One impact of a neutral 25 eV Br atom on Si(100)-(2×1), with one Br on each dimer atom (incident along the normal, on a line that passes 0.93 Å from Br 2.1 Å above the top and 0.70 Å from Si at the top, slab at 0 K, depths below the host's highest atom, negative above it) was studied in r2SCAN molecular dynamics (remark: one trajectory, not a mean), where its projectile depth at 45.9 fs equals -2.97 Å, its projectile depth at 58.8 fs equals -2.57 Å, its projectile depth at 124.1 fs equals -0.81 Å, its projectile depth at 268.8 fs equals -2.08 Å, its projectile depth at 367.8 fs equals -3.91 Å and its projectile depth at 535.8 fs equals -6.18 Å. A surface O atom (bonded to 2 Al, and to Al of the adsorbate; 0.1 Å below the adsorbate-free surface's top heavy atom) beside the adsorbed product of the step O-H* + Al(OiPr)3 → O-Al(OiPr)2* + iPrOH on (0001)-oriented α-Al2O3 with its surface hydroxylated to 15.3 bridging OH per nm² (0.73 nm⁻² coverage) was studied in r2SCAN ΔSCF on r2SCAN+rVV10 geometries (remark: its lab check passed, but had no case like this; the product may have lower forms), where its O 1s binding energy (referenced to the vacuum level of the adsorbate-free surface, calibrated to one measured line) equals 533.90 eV, its binding energy offset of the oxygen 1s photoemission peak from the substrate's own peak equals -0.34 eV, its initial-state contribution to the O 1s core-level shift relative to the substrate peak equals -0.78 eV and its O 1s XPS shift due to final-state effects, measured from the substrate's own peak equals 0.44 eV. Within HSE06 hybrid DFT, a substitutional chromium impurity at the silicon site (CrSi) in sinoite (Si2N2O) (charge -1, spin 3/2, about C1 symmetry, nucleus: Si with 1 O at 1.63 Å and 3 N at 1.68 to 1.73 Å, 3.08 Å from the atom with the most spin) is found to have a spin-up minus spin-down electron count in the atom's Voronoi cell of 0.007 electrons, an integrated s spin density inside the atomic PAW sphere of 0.002 electrons, a PAW-sphere p spin population of the atom of 0.003 electrons and a d-orbital spin population in the atom's PAW sphere of 0.001 electrons. Within r2SCAN meta-GGA, a Zn atom (bonded to 4 O; 3.41 Å from the defect) at an O vacancy (charge +2; the missing O was bonded to 3 In and 1 Ga; nearest metals In at 2.4 Å, In at 2.5 Å, Ga at 2.6 Å, In at 2.8 Å and Zn at 3.4 Å) in amorphous In-Ga-Zn oxide (In:Ga:Zn = 5:1:6) (remark: not checked against measurements; a learned potential made the glass; without the cell's charged background, about 0.2 eV higher per unit of positive charge; with the core hole its sign may differ) is found to have a Zn 1s XPS binding energy shift (initial-state approximation) referenced to the mean of all Zn sites in the defect-free film of -0.36 eV and a defect-induced initial-state shift in the Zn 1s binding energy of the same atom of 0.01 eV. Within HSE06 hybrid DFT, sulfur at a substitutional site (SC) in C [#227] (total spin moment of 1 μB in the +1 charge state and 0 μB in the 0 charge state) (remark: such energies were too low in their lab check) is found to have a vertical transition energy for radiative electron capture, initial charge state +1 of 0.98 eV, a vertical absorption energy for exciting an electron from the defect at charge 0 to the conduction band of 2.10 eV, a vertical emission energy for radiative hole capture at charge state 0 of 3.20 eV and a vertical photoionisation energy for hole release from charge state +1 of 4.32 eV. zirconium diffusion along the CSL heterointerface of Mo(110) and Ti-terminated TiN(111) (periodic interface cell with 14:13 surface cells, 0.8° between the lattices, TiN strain 0.2% × -2.7%) was studied in RPBE (remark: the same calculation in r2SCAN missed its lab check; an idealized interface), where its migration energy of the Zr–vacancy pair on Mo sites along [-111] equals 1.70 eV and its migration energy of the Zr–vacancy pair on Mo sites along [1-12] equals 1.70 eV. Interstitial O at the Si core of the basal 30° Shockley partial in SiC [#186] (4H polytype, Burgers vector 1/3⟨1-100⟩, line along ⟨11-20⟩, glide plane (0001), core structure: glide set, with its core atoms paired along the line, one defect per 12.3 Å of line) was studied in dielectric-dependent r2SCAN hybrid on r2SCAN geometries (remark: the same calculation in r2SCAN missed its lab check in Si), where its binding energy to the dislocation in charge state 0 (positive = attractive) equals 2.72 eV. A Zn atom (bonded to 4 O at 1.92 to 2.04 Å) in a-InGaZnO4 obtained at a quenching rate of 3 K ps⁻¹ (non-defective cell, melt-quench realization 6) was studied in r2SCAN meta-GGA (remark: such values missed their lab check; a learned potential made the glass), where its ⁶⁷Zn C_Q equals 16.9 MHz and its EFG asymmetry parameter η equals 0.12. Within PBE0-D3(BJ) on r2SCAN+rVV10 geometries, the reaction Si-N + HCl → Si-Cl + H-N of one molecule with one Si-N bond in silicon-rich amorphous SiN:H containing 13 at.% hydrogen (modeled as Si52N56H16) (site-averaged over 3 representative bonds) (remark: barely checked against measurements; the glass is a bond-switching model; probably about 0.2 eV too low, to judge by coupled cluster on molecules; many such bonds gave no path; at some sites the attacked bond doesn't fully break; at some sites a higher saddle may lie on the way) is found to have a ΔE‡ (relative to the separated gas molecule and glass) of 1.66 eV and a reaction barrier measured from the molecule's most stable state beside the bond of 1.57 eV. the reaction RhCp(CO)* → Rh(Cp)* + CO* on Rh(100) was studied in optB88-vdW//rev-vdW-DF2 (remark: the same calculation in rev-vdW-DF2 missed its lab check; a ligand is bound by another atom than usual; an adsorbate's ring lies on the surface, and has nearly left its metal), where its reaction barrier measured from the adsorbed reactant equals 0.05 eV. Within rev-vdW-DF2, chd adsorbed on Mo(110) precovered with 2.3 acac per nm² (1.75 nm² cell, acac: acetylacetonate, chd: 1,3-cyclohexadiene) (remark: the layer has a lower arrangement that the search missed) is found to have a net Bader charge of the adsorbate of -0.90 e, a work function change upon adsorption, ΔΦ of -0.35 eV and a wavenumber of the stiffest harmonic adsorbate mode of 3073 cm-1. The reaction GeH4(g) → GeH3* + H* (dissociative adsorption; GeH3 goes to the In rest atom and H to the In adatom) at an adatom and the nearest rest atom (bare In and bare In) on clean InN(0001)-(2×2) with In adatoms (surface cell area 1.30 nm²) was studied in r2SCAN+rVV10, where its qB(reacting Ge, TS) equals 0.93 e and its qB(reacting H, TS) equals -0.28 e. Within HISS, N_O with added H near the a-Al2O3/a-InGaZnO4 interface (depth in a-InGaZnO4 = 2.5 Å, relative to interface 1) (remark: one site in one model; shallow levels aren't counted; the passivant doesn't stay bonded at the defect; includes a wider rearrangement of the stack; a more oxidized form may be more stable) is found to have a stable charge state q at EF = EV (amorphous InGaZnO4) of 6 e. Within rev-vdW-DF2, the band of the O-H stretch of weakly hydrogen-bonded OH bonded to Si (the higher in wavenumber of 2 such; 2 modes per cell) at the reacting site before the step O-H* + InMe3 → O-InMe2* + CH4 on alpha-cristobalite SiO2 (101) surface carrying 4.9 × 10¹⁴ single silanols/cm² (1.6 nm² supercell) is found to have a mean internuclear distance r of the bonds taking part in the stretch of 0.976 Å. Within vdW-DF2, H2O2 on O-precovered W(110) (half monolayer, threefold hollows, 2×1 periodicity) (coverage 0.88 per nm², reacted: split into 2 × OH (on W), 1 O-O bond opened) (remark: not checked against measurements; other products may be lower) is found to have an adsorption energy of the reacted state relative to the gas-phase molecule (negative if exothermic) of -5.25 eV. Within HSE06 ΔSCF on r2SCAN geometries, a pair made of a substitutional nitrogen impurity at the sulfur site and a substitutional tantalum impurity at the tungsten site (NS–TaW) in tungstenite (WS2) [#194] (2H polytype, at the measured lattice, charge 0, atom: W with 1 N at 2.00 Å and 5 S at 2.40 to 2.43 Å, 2.0 Å from the defect) (remark: such values missed their lab check, which had only other elements) is found to have a W 4f binding energy shift with respect to the pristine bulk of -0.11 eV. an As dangling bond (backed by one Al, one Ga and one In) with added OH near the interface of Al2O3 on As-terminated In0.5Ga0.5As(001) (1.1 Å deep in In0.5Ga0.5As, interface 1, top As-terminated In0.5Ga0.5As(001)/Al2O3 interface) was studied in HISS (remark: one site in one model; the site was built around H, so may be tight; a lower structure may be missing; the passivant doesn't stay bonded at the defect; the defect moves or rebonds away from this site; not checked against measurements), where its ΔE_pass vs. O2 and H2 molecules, Fermi level at the In0.5Ga0.5As midgap (exothermic < 0) equals -3.70 eV and its reaction energy for defect + H2O → passivated defect + 1/2 H2 (negative if exothermic), Fermi level at midgap of In0.5Ga0.5As equals -0.94 eV. Within r2SCAN + transition-state theory with a kT/h prefactor, V_O near the nitrided SiO2/polar-face 4H-SiC interface (2.1 Å into the amorphous SiO2 from interface 1, the Si face, (0001), of 4H-SiC against nitrided SiO2, total charge +1, reaction: Si-H-Si → Si-Si + H on a nearby anion) (remark: one path at one site in one model; not checked against measurements) is found to have a base-10 logarithm of the zero-point-corrected forward rate in s⁻¹ at 125 °C of -19.9, a base-10 logarithm of the zero-point-corrected forward rate in s⁻¹ at 400 °C of -6.2, a log10 of the backward rate constant in s⁻¹, including ZPE correction, at 125 °C of 0.8 and a log10 of the backward rate constant in s⁻¹, including ZPE correction, at 400 °C of 6.0. A substitutional cobalt impurity at the hafnium site (CoHf) in ordered Hf0.5Zr0.5O2 [#7] (polar orthorhombic phase, Hf and Zr in alternate (001) planes, charge +1, spin 1, about C1 symmetry, nucleus: Co with 6 O at 1.85 to 1.95 Å, part of the defect and with the most spin) was studied in PBEsol on HSE06 geometries (remark: transition-metal guests' couplings missed their lab check; a lower, rearranged state exists; the ground state is unsure; another electronic state than HSE06's; the orbital term is left out, and may be large), where its isotropic HFC a_iso for cobalt-59 equals -84.2 MHz and its anisotropic ⁵⁹Co hyperfine parameter b (A∥ = a + 2b) equals -57.7 MHz. rock salt AlN with Ca on 4.17% of the cation sites and Ge on 4.17% of the cation sites (stress-free, one quasi-random Al44Ca2Ge2N48 cell) was studied in r2SCAN+rVV10, where its effective CN of Al equals 5.9, its d_mean(Al), bond length equals 2.029 Å, its effective CN of Ge equals 6.0, its d_mean(Ge), bond length equals 2.020 Å, its effective CN of Ca equals 6.0 and its d_mean(Ca), bond length equals 2.213 Å. a single Co adatom at an A step (with a square microfacet) of Mg(0001) was studied in transition-state theory on RPBE with r2SCAN+rVV10's prefactor (remark: the same calculation in r2SCAN+rVV10 missed its lab check on barriers; the adatom is metastable, as it's lower once it enters or rearranges the surface), where its hopping rate per path along the step edge, at its foot, at 25 °C equals 2500 s⁻¹, its hopping rate per path along the step edge, at its foot, at 100 °C equals 170000 s⁻¹, its hopping rate per path along the step edge, at its foot, at 250 °C equals 2.2e+07 s⁻¹ and its hopping rate per path along the step edge, at its foot, at 400 °C equals 3.2e+08 s⁻¹. Within rev-vdW-DF2, Ru(CO)5(a) → Ru(CO)4(a) + CO(a) on Al-terminated RuAl(100) with 6.2 adsorbed CH3 per nm² (1.61 nm² surface supercell) (remark: this method missed its lab check on clean surfaces' barriers) is found to have a reaction barrier measured from the adsorbed reactant of 1.03 eV, a saddle-point energy with respect to the gaseous reactant of 0.23 eV and a transition-state energy relative to that on the clean surface, both referenced to the gas phase of 2.13 eV. CO_S in free-standing monolayer 1T-HfS2 was studied in HSE06 hybrid DFT (remark: a charge is only barely stable; such values missed their lab check), where its charge-state transition level (−/2−) referenced to the VBM equals 1.70 eV, its charge-state transition level (−/2−) under the CBM equals 0.48 eV and its (-1/-2) charge transition level relative to the vacuum level equals -5.36 eV. the cleavage of the Ge-O bond in GeF3-OSi(OH)3 (a model cluster for Ge silicate) by aqueous HF (associative attack at 1 molar etchant, with 3 more water molecules included explicitly) was studied in ωB97M-V/SMD//B3LYP-D4 (remark: this method missed its lab check), where its electronic energy change on forming the reactant complex from the isolated reactants equals -41.4 kJ mol⁻¹, its ΔEel (separated reactants → INT1 adduct) equals -85.7 kJ mol⁻¹, its ΔEel of the second saddle point vs. separated reactants, Ge-F forms and H transfer equals -75.8 kJ mol⁻¹, its INT2 (adduct) electronic energy relative to infinitely separated reactants equals -124.7 kJ mol⁻¹, its E_elec(TS3, H transfer) − ΣE_elec(isolated reactants) equals -122.1 kJ mol⁻¹ and its ΔE_elec of the adduct intermediate Int3 vs. separated reactants equals -124.3 kJ mol⁻¹. Within HISS, a hafnium–oxygen divacancy (VHf–VO) in m-HfO2 (at the O site with 3 Hf neighbors (average distance 2.08 Å), spin moment 0 μB in the 0 charge state and 1 μB in the -1 charge state, with the 0 charge state in a metastable structure) (remark: a lower electronic state was found; one charge is never the lowest (negative U); the carrier changes its orbital on the way; one vibration describes it poorly; the host also self-traps holes; such barriers missed their lab check, and real ones can be far lower) is found to have a classical hole trapping barrier from configuration-coordinate potential energy curves, defect charge -1 before capture of 0.59 eV and a nonradiative hole capture barrier in the Marcus approximation, charge state -1 before capture of 0.18 eV. Within CCSD(T)//ωB97X-D3(BJ), the gas-phase dissociative electron attachment e⁻ + OsCp2 → OsCp + Cp⁻ (remark: not checked against measurements; a structure keeps a stray imaginary mode) is found to have a thermochemical threshold Eth(0 K) of 4.86 eV. Within rev-vdW-DF2, Hf on Pt's site in free-standing monolayer 1T-PtSe2 (remark: a lower bound, as the guest's own compounds aren't counted; not checked against measurements) is found to have a formation enthalpy of the neutral defect, ΔHf(q = 0), Pt-rich, Hf chemical potential set by hcp Hf of -2.45 eV and a formation enthalpy of the neutral defect, ΔHf(q = 0), Se-rich, Hf chemical potential set by hcp Hf of -3.33 eV. Within r2SCAN meta-GGA, a substitutional cobalt impurity at the lanthanum site (CoLa) in hexagonal La2O3 [#164] is found to have a d_min(Co–O), q = -3 of 1.85 Å and a magnitude of the Co displacement from its lattice site for defect charge -3 of 1.18 Å. Within DD-r2SCAN, Al on Zr's site next to Al on Zr's site in monoclinic ZrO2 [P21/c] (in its lowest form at each charge) (remark: its two charges lie on unlike sites or axes; not checked against measurements) is found to have a charge-state transition level (0/2−) referenced to the VBM of 2.15 eV, a pressure coefficient of the (0/-2) charge transition level with respect to the valence band edge of 17 meV/GPa and a pressure coefficient of the energy separation from the (0/-2) level up to the CBM of -15 meV/GPa. the gas-phase dissociative ionization e⁻ + CoEt(CO)4 → Co(CO)4 + C2H5⁺ + 2 e⁻ was studied in B2GP-PLYP-D3(BJ)//ωB97X-D3(BJ) (remark: not checked against measurements; the double hybrid and the other functionals disagree; spin-contaminated), where its thermochemical threshold Eth(0 K) equals 10.97 eV. a Si vacancy defect near the (001) Si/HfO2 interface (Si side of interface 1 (upper Si(001) face adjoining HfO2), depth 1.7 Å, site with 4 Si neighbors) was studied in HSE06 hybrid DFT (remark: one site in one model; the defect moves or rebonds away from this site), where its shortest Si···Si separation across the vacancy, charge state 0 equals 2.37 Å. Within r2SCAN+rVV10, vacancy-compensated Er-doped Pca2₁ ZrO2, Er on 6.25% of cation sites and vacancies on 1.56% of O sites (coherent with the (001) plane of the polar phase at +2% biaxial strain, in its own most stable orientation, one SQS supercell (Zr30Er2O63)) is found to have a mean Bader charge on Er atoms of 2.21 e, a mean Bader charge on Zr atoms of 2.69 e and a mean Bader charge on O atoms of -1.35 e.